Simulation summary

According to scalar-relativistic Hartree-Fock, an isolated neutral Al–S atom pair (ΔE = E_pair − ΣE_atom, lowest electronic state identified) (remark: not checked against measurements) has an interaction energy at a separation of 0.125 Å of 10579.2 eV, an interaction energy at a separation of 0.15 Å of 7769.7 eV, an interaction energy at a separation of 0.2 Å of 4532.3 eV, an interaction energy at a separation of 0.25 Å of 2848.8 eV, an interaction energy at a separation of 0.3 Å of 1911.9 eV and an interaction energy at a separation of 0.35 Å of 1362.2 eV.
According to r²SCAN+rVV10, GeH4 adsorbed on a clean amorphous InGaZnO4 surface (molecular adsorption, coverage 0.86 nm⁻²) (remark: one small patch, and a learned potential made the glass) has a Q_Bader(adsorbate), net of 0.10 e and a vacuum-level change caused by the adsorbate of -0.56 eV.
At the PBEsol on r²SCAN+rVV10 geometries level, a proton bound to O at the 180° domain wall on (100) in polar orthorhombic (Pca21) Hf0.5Zr0.5O2 (with the tetragonal pattern reversed and the polar layers in register, cations ordered in planes that alternate along c, charge +1, defect at (0.25, 0.75, 0.25) of the non-polar parent's cell, 3-fold O site, one defect per 51 Å² of wall, wall moving with oxygen crossing the cation plane) (remark: not checked against measurements; uncorrected for its images' field, which can attract the wall) shows an easier-direction activation barrier for a domain-wall step across the defect of 0.015 eV, an energy barrier for the DW to step through the point defect, hard direction of motion of 0.219 eV, an overall DW propagation barrier across the defect site (easier direction) of 0.455 eV and a ΔE_barrier for the DW to pass the defect, overall, harder direction of 0.470 eV.
According to r2SCAN meta-GGA, a Ga atom (bonded to 4 O; 3.70 Å from the defect) at an O vacancy holding one H (charge -1; as H on metal; the missing O was bonded to 3 Ga; nearest metals Ga at 1.5 Å, Ga at 1.7 Å, Ga at 1.9 Å, Ga at 3.3 Å and Ga at 3.5 Å) in amorphous Ga-Zn-O with Ga:Zn = 5:1 (remark: such values missed their lab check; a learned potential made the glass; metals trap two of the electrons, and in HSE06 such forms are almost never as stable as charge +1) has a ⁷¹Ga quadrupolar coupling constant C_Q of 27.9 MHz and a quadrupole asymmetry parameter η of 0.50.
According to ωB97X-D3(BJ), gaseous ZnH(hmds)⁺ (doublet, cation of: (bis(trimethylsilyl)amido)hydridozinc) has a Zn–H interatomic distance (central atom to ligand) of 1.512 Å, a R_Zn–N of 1.914 Å and a H–Zn–N angle of 180 deg.
At the transition-state theory on rev-vdW-DF2//r²SCAN+rVV10 level, 1,3-diisopropylimidazol-2-ylidene adsorbed on a-SiO2 slab with 4.1 surface OH per nm² (supercell area 1.45 nm², p_gas = 10 Pa) (remark: not checked against measurements; one patch of a glass that a learned potential made; the slab has a lower form) shows a log₁₀ of the equilibrium fractional surface coverage of the undissociated molecule at 250 °C, reactions excluded of -0.3.
According to r2SCAN meta-GGA, C on O's site in α-Al2O3 (space group R-3c) (charge +3, C1 symmetry, local vibrational mode: the 2nd highest of 2, an asymmetric O-C-O stretch) (remark: its lab check passed, but had no case like this; may lie within the host's longitudinal optical band) has a vibrational frequency in the harmonic approximation of 924 cm^-1, a vibrational frequency in the harmonic approximation with the defect's C labelled as ¹³C rather than ¹²C of 908 cm^-1 and a ¹⁸O-labelled mode wavenumber in the harmonic approximation (label replacing one ¹⁶O at 1.45 Å from the C of the defect) of 914 cm^-1.
According to ωB97X-D3(BJ), gaseous MnOF2⁺ (triplet, cation of: difluorooxomanganese) has a R_Mn–O of 1.539 Å, a Mn–F interatomic distance (central atom to ligand) of 1.652 Å, a θ(F–Mn–F) of 120 deg and a F–Mn–O angle of 120 deg.
According to RPBE, a substitutional Ag atom (Ag(Ta)) in α-Ta (remark: the same calculation in PBEsol missed its lab check) has a defect relaxation volume of -0.6 Å^3, a slope of the defect formation energy versus biaxial strain in the (110) plane (tensile positive) of 7 meV/% and a strain derivative of the defect formation energy under uniaxial tension along [100] of 2 meV/%.
At the HSE06 on r²SCAN+rVV10 geometries level, Gd-doped wurtzite AlN with Gd on 8.33% of cation sites ((0001) film biaxially strained by +1%, one Al44Gd4N48 SQS, P reversal in 48 f.u., lowest path found, path unconstrained) (remark: not checked against measurements) shows a transition-state energy for polarization switching, relative to the initial polar state of 65.1 meV per formula unit.
According to r2SCAN meta-GGA, interstitial Ar in Mo (space group Im-3m) (most stable site, Ar next to 4 Mo) has a closest Ar-Mo contact of 2.21 Å and a d(Ar–nearest ideal Mo site) of 1.76 Å.
At the r2SCAN meta-GGA level, glide by [0001] on the (10-10) slip plane of GaN (space group P6_3mc, #186) (glide plane in the 1.84 Å interlayer gap) shows a modulus of the Burgers vector for this slip of 5.184 Å.
At the RPBE//rev-vdW-DF2 level, the reaction HI* + Cl* → HCl* + I* on Ru(0001) precovered with 7.9 Cl per nm² (1.02 nm² cell) (remark: the barrier may be too high, as the path starts above the reactants' lowest state; it binds differently on the clean surface) shows a ΔΔE_TS (covered − clean, each vs. gas phase) of 3.37 eV.
According to HSE06+rVV10 on r²SCAN+rVV10 geometries, Fe adatom on free-standing single-layer 1H-MoS2 with a 21.8° tilt boundary of 5- and 7-fold rings containing Mo-Mo bonds (adsorption site, 120-atom periodic sheet) (remark: the cell has a second, opposite boundary) has an ε_HOMO relative to E_vac on the atom's side of -5.77 eV and a lowest unoccupied molecular orbital (LUMO) energy with respect to the vacuum on the atom's side of the sheet of -5.14 eV.
At the CCSD(T)//ωB97X-D3(BJ) level, the gas-phase dissociative ionization e⁻ + SiCpH → SiCp + H⁺ + 2 e⁻ (remark: not checked against measurements) shows a minimum energy thermochemically required for the reaction at 0 K of 16.72 eV.
According to transition-state theory on r²SCAN+rVV10, the reaction C5H7O2* + H2 → Hacac + H* at a full inhibitor layer of acetylacetone (enol) (bound by Hacac + OH* → C5H7O2* + H2O; 2.0 per nm²) on a-TiO2 slab with 4.1 surface OH per nm² (supercell area 1.46 nm², p_gas = 10 Pa) (remark: this method missed its lab check on layers' densities and losses; one patch of a glass that a learned potential made) has an activation energy of the reaction from the adsorbed state, from the local Arrhenius slope at 250 °C of 1.60 eV, a log10 A (s⁻¹), reaction from the adsorbed state, 250 °C of 11.3, a base-10 logarithm of the unimolecular rate constant from the adsorbed state in s⁻¹ at 250 °C of -4.1, an Arrhenius desorption energy E_des of the gaseous product, T = 250 °C of 0.72 eV, a log10 of the pre-exponential of the product desorption step in s⁻¹ at 250 °C of 18.1 and a log10 k in s⁻¹ for the product desorption step at 250 °C of 11.2.